GeO₄Si (1 1 0) (space group C222₁), t_film = 10.2 Å by MACE-MPA-0 (machine-learned potential) -> E_surf 1.1 J/m^2
Au3CuSn4 (space group C2/m), (100) surface, 16.1 Å film by PBEsol+D3(BJ) (remark: doubtful: it includes the strain energy of another functional's geometry) -> E_surf 1.6 J/m^2
Co₂Pd₄Si₃ (0 1 0) (space group Amm2), t_film = 5.2 Å by DFT-PBEsol -> E_surf 2.2 J/m^2
titanium monoaluminide (112̄0) (space group P6̄m2), t_film = 4.3 Å by DFT-PBE (remark: doubtful: it includes the strain energy of another functional's geometry) -> E_surf 1.5 J/m^2
disodium sulfate-V (0 1 0), t_film = 12.2 Å by DFT-PBEsol -> E_surf 0.4 J/m^2
AlBN₂ (112̄0) (space group P3m1), t_film = 7.2 Å by PW91 (remark: doubtful: it includes the strain energy of another functional's geometry) -> E_surf 1.2 J/m^2
AuTlSe2 (space group I-4m2), (100) surface, 5.5 Å film by PET-MAD-S 1.6 (machine-learned potential) -> E_surf 0.1 J/m^2
arsenopyrite (iron arsenide sulfide), (1 0 0) surface, t_film = 15.6 Å by CHGNet 0.3.0 (machine-learned potential) -> E_surf 0.7 J/m^2
LaAgCu (space group P-6m2), (11-20) surface, 11.5 Å film by MACE-MPA-0 (machine-learned potential) -> E_surf 0.8 J/m^2
rhombohedral Sb (space group R-3m), (11-20) surface, 10.8 Å film by PET-MAD-S 1.6 (machine-learned potential) -> E_surf 0.6 J/m^2
CdSiBi2 (space group I-42d), (110) surface, 9.2 Å film by DFT (r2SCAN) -> E_surf 0.4 J/m^2
Mo₂Nb₂W (101̄1) (space group R3̄m), t_film = 11.3 Å by r2SCAN+rVV10 (remark: doubtful: it includes the strain energy of another functional's geometry) -> E_surf 3.5 J/m^2
CoSiV (1 1 0) (space group F4̄3m), t_film = 7.7 Å by DFT (r2SCAN) -> E_surf 3.0 J/m^2
AsBrCd₂ (112̄0) (space group P3m1), t_film = 9.0 Å by DFT-PBEsol (remark: doubtful: it includes the strain energy of another functional's geometry) -> E_surf 0.2 J/m^2
orthorhombic nickel monogermanide (0 0 1) (space group Pnma), t_film = 5.8 Å by PET-OMat-S (machine-learned potential) -> E_surf 1.2 J/m^2
N₅Ti₄Zr (0 0 1) (space group Immm), t_film = 22.7 Å by MACE-MPA-0 (machine-learned potential) -> E_surf 2.4 J/m^2
Co2ZrSi2 (space group I4/mmm), (100) surface, 7.4 Å film by DFT-PBE (remark: doubtful: it includes the strain energy of another functional's geometry) -> E_surf 2.7 J/m^2
Au₃CoCu₂Sn₆ (101̄0) (space group P3̄m1), t_film = 3.6 Å by DFT-PBEsol -> E_surf 0.8 J/m^2
MgZnO2 (space group P3m1), (11-20) surface, 9.9 Å film by PBEsol+D3 (remark: doubtful: it includes the strain energy of another functional's geometry) -> E_surf 1.6 J/m^2
Al₂As₂GaP (112̄0) (space group P3m1), t_film = 5.9 Å by PET-MAD-S 1.6 (machine-learned potential) -> E_surf 0.9 J/m^2
α-cristobalite germanium(IV) oxide (0 0 1) (space group P4₁2₁2), t_film = 9.1 Å by DFT-PBE -> E_surf 1.4 J/m^2
AlAsGaSb (112̄0) (space group P3m1), t_film = 8.3 Å by LAK (remark: doubtful: it includes the strain energy of another functional's geometry) -> E_surf 0.5 J/m^2
CNTi₂ (1 1 0) (space group P4/mmm), t_film = 6.4 Å by MACE-MPA-0 (machine-learned potential) -> E_surf 2.0 J/m^2
B4 magnesium monoxide (101̄0), t_film = 17.2 Å by DFT (r2SCAN) (remark: doubtful: it includes the strain energy of another functional's geometry) -> E_surf 1.5 J/m^2; vs experiment: MgO (Fm-3m): mean surface energy 1 J/m² (298 K, in vacuum)
Al2AsSb (space group P3m1), (11-20) surface, 6.3 Å film by DFT-PBE -> E_surf 0.5 J/m^2
HfN₅Ti₄ (0 0 1) (space group Immm), t_film = 15.1 Å by PET-MAD-S 1.6 (machine-learned potential) -> E_surf 3.0 J/m^2
MoN₂W (101̄0) (space group P3̄m1), t_film = 9.8 Å by DFT-PBEsol -> E_surf 2.2 J/m^2
zirconium orthogermanate (0 0 1) (space group I4₁/a), t_film = 7.9 Å by PET-OMAD-S+D3(BJ) (machine-learned potential) -> E_surf 1.5 J/m^2
hcp hafnium metal (101̄0), t_film = 8.2 Å by DFT-PBE (remark: doubtful: it includes the strain energy of another functional's geometry) -> E_surf 1.9 J/m^2
anti-CdCl2-type dicesium oxide (112̄0) (space group R3̄m), t_film = 6.2 Å by DFT-PBEsol -> E_surf 0.2 J/m^2
CdMnTe₂ (112̄0) (space group P3̄m1), t_film = 6.1 Å by MACE-MPA-0 (machine-learned potential) -> E_surf 0.2 J/m^2
ZrGe (space group P63/mmc), (10-10) surface, 13.2 Å film by DFT-PBE -> E_surf 1.1 J/m^2